- unsupported 6-cation-layer slab model of the brookite TiO₂ (001) surface, clean surfaces, biaxial strain ε = -2%, indices of the 9.2 × 5.4 × 5.1 Å bulk cell: PBEsol on r²SCAN+rVV10 geometries (remark: not checked against measurements; these methods wrongly put other TiO2 phases below rutile) energy relative to the bulk rutile (P42/mnm) phase without strain 247.3 meV per cation, energy of the equally strained crystal that it was cut from relative to the bulk rutile (P42/mnm) phase without strain -17.7 meV per cation